Calculated properties

Ga<sub>7</sub>P<sub>2</sub>As<sub>2</sub>Sb<sub>3</sub> (R3m) by DFT-PBEsol → elastic tensor component C<sub>44</sub> 33.45 GPa, Poisson's ratio (Voigt–Reuss–Hill average) 0.248, Vickers hardness (empirical model) 5.728 GPa, longitudinal wave velocity of the polycrystalline aggregate 4.670 km/s, isotropic aggregate V<sub>S</sub> 2.705 km/s, Debye temperature derived from elastic moduli 308.3 K